PBEsol at r2SCAN's lattice gives the H_i–O_i complex in c-In2O3 (charge -1, C3 symmetry, local vibrational mode: the 3rd highest of 5, 2-fold degenerate) (remark: its lab check passed, but had no case like this) a wave number within the harmonic approximation of 695 cm⁻¹. DLPNO-CCSD(T)/CBS//B3LYP-D4 plus ωB97M-V/SMD solvation with no outer waters and a literature proton hydration energy gives the reaction [In(C2O4)(H2O)4]⁺(aq) ⇌ [In(C2O4)(OH)(H2O)3](aq) + H⁺(aq) (ligand, in any protonation state: oxalate) (remark: the same calculation in ωB97M-V/SMD missed its lab check; the method's mean absolute error on like measurements is 4.4 log units) a −log K_a at 25 °C of 1.5. HSE06 on r2SCAN geometries predicts that a Zn atom (bonded to 4 O at 1.88 to 2.18 Å) in amorphous In-Ga-Zn oxide (In:Ga:Zn = 1:3:2) (defect-free, quenched sample 5) (remark: such values missed their lab check; a learned potential made the glass; the sign means little, as η is near 1) has a ⁶⁷Zn NMR quadrupolar coupling parameter C_Q of 28.1 MHz. rev-vdW-DF2//r2SCAN+rVV10 predicts that the reaction MoCl5 → MoCl4* + Cl* at a full inhibitor layer of pivalic acid (bound by tBuCOOH + OH* → C5H9O2* + H2O; 3.6 per nm²), less one molecule per cell, on amorphous Al2O3 with 7.2 OH/nm² (1.11 nm² cell) (remark: not checked against measurements; from a constrained structure, not a true saddle; one patch of a glass that a learned potential made; the constraint may raise the top; the slab has a lower form) has an E_TS − E(separated reactants) of 0.07 eV, a transition-state energy relative to the adsorbed state of 0.78 eV and a ΔE_TS, inhibited minus uninhibited surface, each at its best site of 1.48 eV. DD-PBE0 + transition-state theory with r2SCAN prefactors predicts that an O vacancy in amorphous InGaZnO4 (remark: a learned potential made the glass; not checked against measurements) has a σ_Ea of the defect diffusion coefficient over samples, charge +2, 100 to 400 °C of 0.16 eV. r2SCAN+rVV10 gives the polar Pca2₁ phase of HfO2 with 6.25 cat.% Y and 6.25 cat.% Nb ((001) film at 0% biaxial strain, one quasi-random Hf28Y2Nb2O64 cell, single domain, axis 1 the long one and 3 along the polarization as counted from fluorite) (remark: not checked against measurements) a stiffness matrix element C44 of 94 GPa, a stiffness matrix element C55 of 94 GPa and a stiffness matrix element C66 of 135 GPa. CCSD(T)//ωB97X-D3(BJ) predicts that the gas-phase dissociative ionization e⁻ + HfF(NMe2) → HfF⁺ + NMe2 + 2 e⁻ (remark: not checked against measurements) has a thermochemical threshold at 0 K of 11.21 eV. ωB97M-V//ωB97X-D3(BJ) predicts that dissociative ionization of gaseous TiH3Cl by electron impact to give rearranged TiH2Cl⁺, neutral H and 2 outgoing electrons (remark: not checked against measurements; unsure, as CCSD(T) disagrees) has a thermochemical threshold at 0 K of 9.61 eV. r2SCAN+rVV10 gives the reaction GaCl3(g) → GaCl2* + Cl* (dissociative adsorption) at the two atoms of one dimer (bare Si and bare Si) on Si(001)-(2×1):Cl surface, apart from the reacting sites (2.36 nm² cell) (remark: this method missed its lab check on barriers; the saddle may be that of another motion) a forward reaction barrier from the adsorbed state of 0.51 eV, a saddle-point energy relative to the separated reactants of -0.59 eV and a reverse barrier of 1.85 eV. B2GP-PLYP-D3(BJ)//ωB97X-D3(BJ) predicts that dissociative ionization of gaseous CF3NO by electron impact to give rearranged CF3N⁺, neutral O and 2 outgoing electrons (parent molecule: trifluoronitrosomethane) (remark: this method's mean absolute error is over its lab check's limit) has a thermochemical threshold at 0 K of 16.15 eV. ωB97M-V/SMD//B3LYP-D4 predicts that the aqueous cleavage of the Al-N bond of [Al(OH)3-NH2]⁻ (a cluster model of AlN in an alkali) by water (3 further explicit waters, in pure water, hydrolysis) (remark: this method missed its lab check; includes the metal's uptake of water; the metal may hold too few waters) has an electronic energy of the reactant complex relative to the isolated reactants of -117.5 kJ mol⁻¹, a ΔE_elec(TS, Al–N cleavage) vs. separated reactants of -100.8 kJ mol⁻¹ and a ΔE_elec of the product complex vs. separated reactants of -116.2 kJ mol⁻¹. optB88-vdW//rev-vdW-DF2 predicts that the reaction of adsorbed Al(CH3)3Cl with adsorbed Rh(CO)2 to form adsorbed Al(CH3)2Cl and Rh(CH3)(CO)2 on Rh(111) (remark: the same calculation in rev-vdW-DF2 missed its lab check; a pose with a barely broken bond is lower; the barrier may be too low, as DFT didn't follow the whole path; only an estimate, as no saddle converged) has an E_a relative to separately adsorbed reactants of 0.17 eV. DFT-r2SCAN gives an O atom (bonded to 1 In, 1 Ga and 1 Zn; 3.51 Å from the defect) at interstitial H (charge +1; as a hydroxyl; nearest metals Ga at 2.4 Å, Ga at 2.7 Å, In at 2.8 Å, Ga at 3.1 Å and Ga at 3.4 Å) in a-In–Ga–Zn–O with cation ratio In:Ga:Zn = 3:2:1 (remark: such values missed their lab check; a learned potential made the glass) a C_Q (e²qQ/h) of ¹⁷O of 3.85 MHz and an electric field gradient asymmetry parameter of 0.68. r2SCAN+rVV10 predicts that a substrate-free film of 3 cation layers cut parallel to (110) from crystalline GeO2 of the α-PbO2 structure type (Pbcn) (indexed on a 4.3 × 5.3 × 4.8 Å cell, bare) (remark: not checked against measurements) has a σ_surf along the 4.77 Å cell vector (tension-positive convention) of -2.42 N/m, a tension-positive surface stress at right angles to the cell's 4.77 Å side of -1.96 N/m and an absolute value of the shear surface stress τ_xy with x parallel to the 4.77 Å lattice vector of 0.00 N/m. LAK on r2SCAN geometries predicts that a Zn atom (neighbours O at 1.93, 1.99 and 2.01 Å; nearest metal Zn at 2.81 Å; 2.44 Å from the defect) at an O vacancy holding one H (charge 0; as H on metal; the missing O was bonded to 5 Zn; nearest metals Zn at 2.0 Å, Zn at 2.2 Å, Zn at 2.2 Å, Zn at 2.4 Å and Zn at 2.4 Å) in a-GaZnO (Ga:Zn = 1:5) (remark: a learned potential made the glass; it may ionize in a larger cell; this form is never the stable one in HSE06) has a l = 0 component of the spin population in the atom's PAW augmentation sphere of 0.049 electrons, an on-site p spin magnetisation within the PAW radius of 0.043 electrons and a d-projected spin population within the atomic PAW sphere of 0.013 electrons. r2SCAN-D4/SMD//B3LYP-D4 with no outer waters and a literature proton hydration energy predicts that the reaction [Fe(C2O4)(H2O)4]⁺(aq) ⇌ [Fe(C2O4)(OH)(H2O)3](aq) + H⁺(aq) (ligand, in any protonation state: oxalate) (remark: the same calculation in ωB97M-V/SMD missed its lab check; the method's mean absolute error on like measurements is 4.0 log units) has a −log K_a at 25 °C of -0.6.